DFT results

## monoclinic SnAg₂Sc₂S₆ in C2/m, no. 12
r2SCAN+rVV10 results
average volume per atom: 20.6 Å³ per atom

## SrI2 in R-3m, sheet, 1 layer
MACE-MPA-0+D3(BJ) (machine-learned potential) results
cleavage energy: 0.18 J/m²

## Zr3Ti2N5 in Immm, (010) surface, 8.9 Å film
r²SCAN results
E_surf: 1.50 J/m²

## In3AlP4 in R-3m, (11-20) surface, 9.5 Å film
r²SCAN results
E_surf: 0.61 J/m²

## CdInAsS in R3m
PET-MAD-S 1.6+D3(BJ) (machine-learned potential) results
ΔHf: -0.59 eV/atom

## Mg3Y3CuZnAl in P-6, Lu substituting for Y, 1 in 9
r²SCAN results
substitution energy E_sub: 0.16 eV

## tetragonal Ga₂NiRh₃ in P4/mmm, no. 123, Pb atom occupying a Ga lattice site (PbGa), 1 in 8
HSE06 results
remark: doubtful: the cell isn't fully relaxed
DOS within ~0.4 eV of EF: 0.264 states/eV per atom
spin polarization near EF: -33.33 %
net spin magnetization integrated over the cell: 6.67 μ_B
maximum local spin moment: 1.345 μ_B

## tetragonal Li₂SnF₆ (lithium hexafluorostannate) in P4₂/mnm, no. 136, (001) surface, 9.2 Å film
HSE06 results
E_surf: 0.22 J/m²

## tetragonal Mg₃Ge₂ in P4₃2₁2, no. 96
GGA-PBEsol results
average volume per atom: 19.6 Å³ per atom

## tetragonal Ru₃V₂ in I4/mmm, no. 139
r²SCAN results
DOS within ~0.4 eV of EF: 0.796 states/eV per atom

## trigonal Ba₂H₃I(112̄0) in P3̄m1, no. 164, 4.4 Å film
r²SCAN results
ionisation energy: 4.66 eV

## monoclinic U₃ZrS₄Se₄ in Pm, no. 6
HSE06 results
net magnetization: 0.50 μB per atom

## Sn2GeSi in Pm, (010) surface, 14.8 Å film, hydrogen-capped
r²SCAN results
ionisation energy: 4.53 eV

## rhombohedral HfGaCr₃Se₈ in R3m, no. 160, neutral Se-site vacancy (VSe) (next to 3 Cr), 26-atom cell
GGA-PBEsol results
remark: doubtful: the moment doesn't fit the electron count, so bands are partly filled on this k-mesh
DOS within ~0.4 eV of EF: 0.221 states/eV per atom
spin polarization near EF: 27.15 %
net spin magnetization integrated over the cell: 19.35 μ_B
maximum local spin moment: 3.142 μ_B

## tetragonal AuRuTi₂ in P4/mmm, no. 123, Zr atom occupying a Ti lattice site (ZrTi), 1 in 16
r²SCAN results
DOS within ~0.4 eV of EF: 0.863 states/eV per atom

## tetragonal Pd₃Pt₂Fe₃ in P4̄m2, no. 115, Zn atom occupying a Pt lattice site (ZnPt) (next to 4 Fe and 8 Pd), 25% Zn
vdW-DF-cx results
DOS within ~0.4 eV of EF: 0.859 states/eV per atom
spin polarization near EF: -55.11 %
net spin magnetization integrated over the cell: 20.26 μ_B
maximum local spin moment: 2.944 μ_B

## trigonal Na₂TiF₆ (sodium fluorotitanate) in P3̄1m, no. 162, neutral Ti antisite on the Na site (TiNa), 27-atom cell
HSE06 results
remark: doubtful: the run may have ended in a false, metastable or unconverged electronic or spin state
calculated largest spacing between adjacent energy levels near the Fermi level: 3.952 eV
calculated HOMO-LUMO energy gap ΔEHL: 1.181 eV
maximum local spin moment: 0.751 μ_B

## A15 BiNb₃, Sb atom occupying a Bi lattice site (SbBi), 1 in 8
r²SCAN results
a: 5.342 Å
mean dopant-site bond length (CN = 12): 2.956 Å
lattice volume change on a per-atom basis: -0.502 %

## trigonal Nb₂TaSiC₄ in P3m1, no. 156, neutral C self-interstitial (Cᵢ), 32-atom cell
HSE06 results
DOS within ~0.4 eV of EF: 0.274 states/eV per atom

## monoclinic CdPbBr₂I₂ in C2/m, no. 12
N12 results
remark: doubtful
mean high-frequency relative permittivity: 4.946
polarization-averaged long-wavelength refractive index: 2.224

## tetragonal GaPd₂MgSr(100) in I4̄m2, no. 119, 4.2 Å film
PET-OMat-S (machine-learned potential) results
E_surf: 0.74 J/m²

## monoclinic Ga₄Ag₂Sc₃(001) in C2/m, no. 12, 14.5 Å film
r2SCAN+rVV10 results
E_surf: 1.34 J/m²

## orthorhombic Al₄IrBa in Pmma, no. 51
HSE06 results
DOS within ~0.4 eV of EF: 0.277 states/eV per atom

## triclinic ordered ZnLuAl₀.₅Ga₀.₅SeTe₃ in P1, no. 1
GGA-PBEsol results
me*: 0.35 m_e